Computed values

We ran r2SCAN on the Gd-Pt-Sn compound GdPtSn [Pnma, No. 62] and found that its Gd-site μ_spin magnitude (incl. SOC) is 7.06 μ_B.
We ran r2SCAN shifted to the HSE06 gap on BiV3O9 [C2221] and found that its refractive index n (λ → ∞) is 2.13, its electronic part of the relative permittivity (ε_el) is 4.52, its index of refraction n for 589 nm light is 2.21, its double refraction at long wavelengths is 0.082, its birefringence at 589 nm is 0.088 and its Abbe number V_d is 18.
When Ag2GaAlTe4 [I-4] is calculated with r2SCAN+rVV10 shifted to the HSE06 gap, the refractive index n (λ → ∞) is 2.87, the electronic part of the relative permittivity (ε_el) is 8.25, the index of refraction n for 589 nm light is 3.41, the double refraction at long wavelengths is 0.017, the birefringence at 589 nm is 0.021 and the threshold energy for direct absorption of 1 per micrometer is 1.81 eV.
We ran r2SCAN on SmCu2Sn2 [P4/nmm] and found that its imaginary part of the interband dielectric function at 3 eV is 14 and its imaginary part of the interband dielectric function at 5 eV is 8.0.
When CaN2F2 [C2/m, No. 12] is calculated with r2SCAN+rVV10, the cell volume per atom is 16.6 Å³/atom.
When orthorhombic GaFeO3 is calculated with r2SCAN+U, the 44 component of the elastic stiffness tensor in Voigt notation is 77.8 GPa, the 55 component of the elastic stiffness tensor in Voigt notation is 62.5 GPa and the 66 component of the elastic stiffness tensor in Voigt notation is 93.0 GPa.
When the Mg-Mn-Ru compound MgMnRu2 [P4/mmm, No. 123] is calculated with r2SCAN, the largest magnetic moment from the spin density integrated over an atomic sphere is 3.15 μ_B.
We ran r2SCAN on the Ba-Ag compound Ba5Ag3 [P4/ncc, No. 130] and found that its formation energy per atom is -0.18 eV atom⁻¹.
We ran r2SCAN on CuZnGa3 [P-1] and found that its resistivity × MFP, worst axis is 20.2 ×10⁻¹⁶ Ω m².
When the Mg-Pd-Pt compound Mg4Pd3Pt2 [P-3m1, No. 164] is calculated with r2SCAN, the per-atom electron population of the occupied Pd(4d) states is 9.6, the barycentre of the filled part of the Pd 4d band referenced to the Fermi energy is -2.81 eV, the per-atom electron population of the occupied Pt(5d) states is 9.4 and the barycentre of the filled part of the Pt 5d band referenced to the Fermi energy is -3.11 eV.
We ran r2SCAN on InIr4Se8 (indium iridium selenide) [F-43m, No. 216] and found that its mean In Bader volume is 23.2 Å³, its mean Ir Bader volume is 17.9 Å³ and its mean Se Bader volume is 25.7 Å³.
We ran r2SCAN on MgZrMoO6 [P42nm] and found that its Bader partial charge averaged over Mg sites is 1.77 e, its Bader partial charge averaged over Zr sites is 2.70 e, its Bader partial charge averaged over Mo sites is 2.94 e and its Bader partial charge averaged over O sites is -1.24 e.
We ran r2SCAN on the Zr-Cu-Au-Al compound Zr2Cu3AuAl2 [P3m1, No. 156] and found that its wavelength of the dip in reflectivity is 400 nm and its R_min at the reflectivity dip is 44 %.
When the Ta-Pd-Cu compound TaPd6Cu5 [Cmmm, No. 65] is calculated with r2SCAN, the formation energy per atom is -0.24 eV atom⁻¹.
We ran r2SCAN on Sc10Si3As3 [P-62m, No. 189] and found that its N(E_F) is 0.63 per eV per atom.
We ran r2SCAN on Ca2Ni3AlAs4 [P-4m2] and found that its spectral reflectance R(λ) at 450 nm is 42 %, its spectral reflectance R(λ) at 550 nm is 38 %, its spectral reflectance R(λ) at 633 nm is 36 % and its spectral reflectance R(λ) at 650 nm is 37 %.
We ran r2SCAN on the Zr-Pd compound Zr3Pd4 [R-3, No. 148] and found that its Zr-site V_zz is -2.44 ×10²¹ V/m², its asymmetry parameter of the electric field gradient at Zr is 0.22, its abs(C_Q) for Zr is 10.4 MHz and its highest Zr NQR frequency is 3.08 MHz.
We ran r2SCAN+rVV10 on K2SnBi [Pbcm] and found that its cell volume per atom is 36.4 Å³/atom.
We ran r2SCAN on La6Au2C [P21/c] and found that its ω_p is 1.93 eV, its rms electron group velocity at E_F is 2.31 ×10⁵ m/s, its resistivity–mean free path product (ρλ) is 32.2 ×10⁻¹⁶ Ω m², its smallest intraband plasma frequency is 1.76 eV, its maximum plasma frequency is 2.05 eV and its ρλ product along the best axis is 29.5 ×10⁻¹⁶ Ω m².
We ran r2SCAN on the Mo-Cr compound Mo5Cr3 [Cmmm, No. 65] (remark: metallic, and in good metals electrons carry most of the heat) and found that its Pugh's ratio B/G is 1.92, its v_l is 6.42 km s⁻¹, its transverse elastic wave velocity v_t is 3.56 km s⁻¹, its average speed of sound is 3.96 km s⁻¹, its Debye temperature is 487 K and its theoretical minimum κ_L is 1.3 W m⁻¹ K⁻¹.
We ran r2SCAN on Ni4GaSi (nickel gallium silicide) [Pmc2_1, No. 26] and found that its spectral reflectance R(λ) at 450 nm is 46 %, its spectral reflectance R(λ) at 550 nm is 55 %, its spectral reflectance R(λ) at 633 nm is 60 % and its spectral reflectance R(λ) at 650 nm is 61 %.
We ran r2SCAN on ZnInAlO4 [Cmcm] and found that its bulk modulus is 176 GPa.
When CsK2VBr8 (cesium potassium vanadium bromide) [P2/m, No. 10] is calculated with r2SCAN+rVV10, the nearest-neighbour bond length d(V–Br) is 2.48 Å, the NN Br–Br separation is 2.90 Å, the nearest-neighbour bond length d(K–Br) is 3.23 Å and the nearest-neighbour bond length d(Cs–Br) is 3.76 Å.
We ran r2SCAN+rVV10 shifted to the HSE06 gap on RbKSnSe3 (rubidium potassium tin selenide) [P-1, No. 2] and found that its theoretical E_onset − E_g is 0.05 eV, its threshold energy for direct absorption of 10 per micrometer is 3.05 eV, its direct optical absorption coefficient α at λ = 589 nm is 0.00 per μm and its maximum theoretical PV efficiency for a 0.5-micrometer-thick absorber (direct absorption only) is 8.8 %.